Simulation summary

[transition-state theory on RPBE with PBEsol's prefactor] single ruthenium adatom on Cu(100) whose surface layer is a quarter Mn (remark: not checked against measurements; functionals disagree on its spin; the added element's arrangement is assumed): rate per path of hopping in the easiest direction (25 °C) = 0.012 s⁻¹, rate per path of hopping in the easiest direction (100 °C) = 9.5 s⁻¹, rate per path of hopping in the easiest direction (250 °C) = 20000 s⁻¹, rate per path of hopping in the easiest direction (400 °C) = 1.4e+06 s⁻¹
[transition-state theory on RPBE] a single Nb adatom on Co(0001) (remark: the same calculation in r2SCAN+rVV10 missed its lab check on barriers): rate per path of hopping in the easiest direction (25 °C) = 8.1e+07 s⁻¹, rate per path of hopping in the easiest direction (100 °C) = 6.5e+08 s⁻¹, rate per path of hopping in the easiest direction (250 °C) = 7e+09 s⁻¹, rate per path of hopping in the easiest direction (400 °C) = 2.6e+10 s⁻¹
[transition-state theory on r2SCAN+rVV10 with PBEsol's prefactor] isolated Rh adatom on Rh(111) with 0.25 ML of Al substituted into the surface layer (remark: not checked against measurements; the slab's magnetism may be an artefact; the added element's arrangement is assumed): rate per path of hopping in the easiest direction (25 °C) = 1.1e+07 s⁻¹, rate per path of hopping in the easiest direction (100 °C) = 1.3e+08 s⁻¹, rate per path of hopping in the easiest direction (250 °C) = 2.2e+09 s⁻¹, rate per path of hopping in the easiest direction (400 °C) = 1.1e+10 s⁻¹
[transition-state theory on r2SCAN+rVV10] lone Cl ad-atom on W(110) (remark: this method missed its lab check on barriers): rate per path of hopping in the easiest direction (25 °C) = 8.1e+08 s⁻¹, rate per path of hopping in the easiest direction (100 °C) = 4.5e+09 s⁻¹, rate per path of hopping in the easiest direction (250 °C) = 3.2e+10 s⁻¹, rate per path of hopping in the easiest direction (400 °C) = 9.4e+10 s⁻¹
[transition-state theory on PBEsol with r2SCAN+rVV10's prefactor] single copper adatom on Ta(110) whose surface layer is a quarter Mo (remark: not checked against measurements; the added element's arrangement is assumed): rate per path of hopping in the easiest direction (25 °C) = 40000 s⁻¹, rate per path of hopping in the easiest direction (100 °C) = 1.3e+06 s⁻¹, rate per path of hopping in the easiest direction (250 °C) = 7.3e+07 s⁻¹, rate per path of hopping in the easiest direction (400 °C) = 6.6e+08 s⁻¹
[transition-state theory on r2SCAN+rVV10] a single Pt adatom on one layer of pseudomorphic Pt on Ru(0001) (remark: not checked against measurements; the added element's arrangement is assumed): rate per path of hopping in the easiest direction (25 °C) = 1e+09 s⁻¹, rate per path of hopping in the easiest direction (100 °C) = 4.5e+09 s⁻¹, rate per path of hopping in the easiest direction (250 °C) = 2.4e+10 s⁻¹, rate per path of hopping in the easiest direction (400 °C) = 6e+10 s⁻¹
[transition-state theory on PBEsol with r2SCAN+rVV10's prefactor] lone Sn ad-atom on Mo(110) (remark: the same calculation in r2SCAN+rVV10 missed its lab check on barriers): rate per path of hopping in the easiest direction (25 °C) = 130000 s⁻¹, rate per path of hopping in the easiest direction (100 °C) = 3.6e+06 s⁻¹, rate per path of hopping in the easiest direction (250 °C) = 1.6e+08 s⁻¹, rate per path of hopping in the easiest direction (400 °C) = 1.3e+09 s⁻¹
[transition-state theory on RPBE with r2SCAN+rVV10's prefactor] lone Ti ad-atom on Al(111) (remark: the same calculation in r2SCAN+rVV10 missed its lab check on barriers; only a scale, as the barrier is under 3 kT): rate per path of hopping in the easiest direction (400 °C) = 2.2e+11 s⁻¹